Calculated properties

CaCdCu4O6 (#25), under biaxial strain of +1% in the (001) plane | r²SCAN | lattice parameter a: 4.072 Å | b: 10.21 Å | unit cell dimension c: 3.494 Å | density: 5.747 g/cm^3 | mean NN distance: 1.941 Å | minimum distance from O to its nearest neighbors: 1.868 Å